Computed values

Q: What does HSE06+SOC give for electrons in BaAg2O4 (space group I41/a) (remark: The electrons are so heavy that they may hop rather than move in bands, which the calculation assumes)?
A: The thermopower S with 1e+18 carriers/cm³ at 900 K is -843 uV/K, the thermopower S with 1e+19 carriers/cm³ at 900 K is -645 uV/K, the thermopower S with 1e+20 carriers/cm³ at 900 K is -446 uV/K and the thermopower S with 1e+21 carriers/cm³ at 900 K is -248 uV/K.

Q: What does PBEsol+SOC give for Ta<sub>5</sub>Sb<sub>4</sub> (space group I4/m)?
A: The electron-phonon interaction constant λ<sub>el</sub>-ph is 0.28, the relative contribution of the three lowest phonon branches to λ is 21 %, the superconducting critical temperature T<sub>c</sub> is 0.00 K, the superconducting critical temperature T<sub>c</sub> (anisotropic calculation) is 0.00 K, the γ (with electron-phonon mass enhancement) is 11 mJ/(K² mol of formula units) and the total DOS at the Fermi level (both spins) is 0.41 per eV per atom.

Q: What does DFT-r2SCAN give for KHg2(SO3)Cl3 (space group Cmc21)?
A: The powder d<sub>eff</sub> is 1.72 pm/V, the largest nonlinear optical coefficient d with fundamental and second harmonic polarised in the same direction is 3.51 pm/V and the Miller's delta is 0.145 pm/V.

Q: What does HSE06+SOC give for holes in C3H9Li2NO7S (space group P-1) (remark: The holes are so heavy that they may hop rather than move in bands, which the calculation assumes)?
A: The thermopower S with 1e+18 carriers/cm³ at 900 K is 875 uV/K, the thermopower S with 1e+19 carriers/cm³ at 900 K is 677 uV/K, the thermopower S with 1e+20 carriers/cm³ at 900 K is 479 uV/K and the thermopower S with 1e+21 carriers/cm³ at 900 K is 281 uV/K.

Task: estimate the HSE06+SOC result for BaScSe<sub>2</sub>F (space group P4/mmm).
Answer: intrinsic carrier density at 900 K 5.4e+14 per cm³

Task: estimate the DFT-r2SCAN result for BaBe2N2 (space group I4/mcm) (at 300 K).
Answer: lattice thermal conductivity κ<sub>L</sub> of an individual 100 nm crystallite along the a axis 13 W/m-K, lattice contribution to the thermal conductivity along b within one grain of size 100 nm 13 W/m-K and lattice contribution to the thermal conductivity along c within one grain of size 100 nm 3.8 W/m-K

Q: What does r2SCAN+rVV10 give for K<sub>4</sub>HgAs<sub>2</sub> (space group R-3m)?
A: The rms vibrational amplitude of potassium along a single axis at T = 0 K is 0.070 Å, the rms vibrational amplitude of mercury along a single axis at T = 0 K is 0.043 Å and the rms vibrational amplitude of arsenic along a single axis at T = 0 K is 0.053 Å.

Task: estimate the DFT-r2SCAN result for the In 3d core level of alpha′-Ag3In (space group Pm-3m) (reference: indium, in space group 139).
Answer: binding energy below the Fermi energy 444.05 eV, BE shift 0.15 eV, initial-state component of the XPS chemical shift 0.18 eV and final-state screening contribution to the chemical shift -0.03 eV

Q: What does r2SCAN+rVV10 give for CuInGeSe<sub>4</sub> (space group I-4) (at a temperature of 300 K)?
A: The lattice thermal conductivity κ<sub>L</sub> of an individual 100 nm crystallite along the a axis is 2.1 W/m-K, the lattice contribution to the thermal conductivity along b within one grain of size 100 nm is 2.1 W/m-K and the lattice contribution to the thermal conductivity along c within one grain of size 100 nm is 3.2 W/m-K.

Task: estimate the DFT-r2SCAN result for Li<sub>2</sub>PdGa (space group F-43m).
Answer: average phonon frequency of the Li atoms 347 cm-1, average phonon frequency of the Pd atoms 105 cm-1 and average phonon frequency of the Ga atoms 135 cm-1

Q: What does DFT-HSE06 give for BaY2Se4 (space group Pnma)?
A: The optical dielectric constant is 5.94, the real part of the refractive index is 2.44, the Δn is 0.059, the normal-incidence reflectivity from ε<sub>∞</sub> is 0.175 and the electronic polarizability is 29.8 Å³ per formula unit.

Task: estimate the DFT-r2SCAN result for SrZrF<sub>6</sub> (space group Cmme).
Answer: formation enthalpy -4.16 eV atom⁻¹